DFT results

| Formula | Symmetry | Case | Method | Remark | Result |
|---|---|---|---|---|---|
| Ga1 N6 Sc5 | Pmmm | - | r²SCAN | - | lattice parameter a 3.151 Å; unit-cell edge length b 4.486 Å; lattice constant c 9.406 Å |
| Ir5 Sc4 Y1 | P4/mmm | Mg substituting for Sc (8-fold site), site fraction 1/16 | r²SCAN | - | lattice parameter a 3.179 Å; lattice constant c 16.92 Å; average distance from the dopant site to its 8 nearest neighbors 2.778 Å; volume change per atom -0.548 % |
| Ir1 Nb1 | Pmma | Zn substituting for Ir (site 1 of 2), site fraction 1/12 | r²SCAN | - | lattice parameter a 13.73 Å; unit-cell edge length b 2.857 Å; lattice constant c 4.846 Å; average distance from the dopant site to its 12 nearest neighbors 2.825 Å; volume change per atom -0.077 % |
| As2 Cu2 Ge1 Si1 Zr2 | P-4m2 | - | r²SCAN | - | lattice parameter a 3.681 Å; lattice constant c 9.693 Å |
| Al1 Pt9 Sn2 | P4/mmm | - | r²SCAN | - | lattice parameter a 3.981 Å; lattice constant c 11.94 Å |
| Au1 Ca2 Ga1 | Fm-3m | - | r²SCAN | - | lattice parameter a 7.252 Å; ρ_calc 6.041 g/cm^3; average nearest-neighbour interatomic distance 3.140 Å; smallest interatomic separation 3.140 Å |
| Si1 Te1 V1 | P4/nmm | - | r2SCAN+D3(BJ) | - | lattice parameter a 3.430 Å; lattice constant c 9.563 Å; ρ_calc 6.098 g/cm^3; average nearest-neighbour interatomic distance 2.568 Å; average interlayer distance d 9.563 Å |
| VTe2H | R3m | - | r2SCAN+D3(BJ) | - | lattice parameter a 3.437 Å; lattice constant c 21.74 Å |
| Cu2 Ge1 P2 Si1 Zr2 | P-4m2 | - | r²SCAN | - | lattice parameter a 3.607 Å; lattice constant c 9.493 Å |
| Ag5 Al2 Au5 | C2/m | Ni substituting for Al, site fraction 1/6 | r²SCAN | - | lattice parameter a 12.50 Å; unit-cell edge length b 4.253 Å; lattice constant c 8.636 Å; average distance from the dopant site to its 10 nearest neighbors 2.764 Å; volume change per atom -1.158 % |
| HfTiTaPd | P4mm | Zr substituting for Ti, 1 in 8 | r²SCAN | - | lattice parameter a 3.242 Å; lattice constant c 6.784 Å; average distance from the dopant site to its 8 nearest neighbors 2.867 Å; volume change per atom 1.049 % |
| Cu1 Mg2 Ni1 | Fm-3m | Au substituting for Cu, site fraction 1/8 | r²SCAN | - | lattice parameter a 6.150 Å; average distance from the dopant site to its 8 nearest neighbors 2.704 Å; volume change per atom 1.040 % |
| Mo2 S5 Se3 W2 | Cm | Sb substituting for S (site 5 of 5), dopant: Sb, 20% | r2SCAN+D3(BJ) | - | lattice parameter a 26.94 Å; unit-cell edge length b 3.188 Å; lattice constant c 5.628 Å; average distance from the dopant site to its 3 nearest neighbors 2.834 Å; volume change per atom 4.535 % |
| Ge1 Mg1 P2 | I-42d | Pb substituting for Ge, dopant: Pb, 12.5% | HSE | - | lattice parameter a 5.785 Å; lattice constant c 10.76 Å; average distance from the dopant site to its 4 nearest neighbors 2.570 Å; volume change per atom 2.211 % |
| Ga4 Rh5 Ti1 | P4/mmm | - | r²SCAN | - | lattice parameter a 2.952 Å; lattice constant c 15.81 Å; ρ_calc 10.14 g/cm^3; average nearest-neighbour interatomic distance 2.596 Å; smallest interatomic separation 2.575 Å |
| Au2 Ca2 Ga1 Mg3 | Cm | - | r²SCAN | - | lattice parameter a 10.45 Å; unit-cell edge length b 4.380 Å; lattice constant c 7.930 Å; ρ_calc 5.644 g/cm^3; average nearest-neighbour interatomic distance 2.807 Å; interaxial angle β in the conventional cell 91.28 degrees |
| As3 Rh6 Sb1 Sr1 | P-6m2 | - | r²SCAN | - | lattice parameter a 7.360 Å; lattice constant c 3.881 Å |
| Na1 O6 Ru1 Sr3 | R-3c | Fe substituting for Ru, site fraction 1/4 | r²SCAN | not the ground state | lattice parameter a 9.592 Å; lattice constant c 11.48 Å; average distance from the dopant site to its 6 nearest neighbors 1.892 Å; volume change per atom -1.064 % |
| Nb3 S4 | P63/m | Rh substituting for Nb, site fraction 1/12 | GGA-PBEsol | - | lattice parameter a 9.537 Å; lattice constant c 3.346 Å; average distance from the dopant site to its 8 nearest neighbors 2.601 Å; volume change per atom 0.430 % |
| Mo2 Ta1 Ti1 | P4/mmm | vanadium substituting for Ta, site fraction 1/8 | r²SCAN | - | lattice parameter a 4.501 Å; lattice constant c 3.167 Å; average distance from the dopant site to its 8 nearest neighbors 2.699 Å; volume change per atom -0.942 % |
| Sc4In3AlN8 | Pmm2 | - | r²SCAN | - | lattice parameter a 3.189 Å; unit-cell edge length b 6.407 Å; lattice constant c 9.006 Å |
| Mo1 S8 Ta2 W1 | Imm2 | Br substituting for S (site 4 of 4), site fraction 1/16 | r2SCAN+D3(BJ) | - | lattice parameter a 3.258 Å; unit-cell edge length b 24.41 Å; lattice constant c 5.642 Å; average distance from the dopant site to its 3 nearest neighbors 2.609 Å; volume change per atom 0.011 % |
| Al2 Au1 Ca1 Pt1 | P4/nmm | - | r²SCAN | - | lattice parameter a 4.318 Å; lattice constant c 10.42 Å |
| Ca2 Ga3 Pd4 Si1 | P-4m2 | - | r²SCAN | - | lattice parameter a 4.128 Å; lattice constant c 10.79 Å |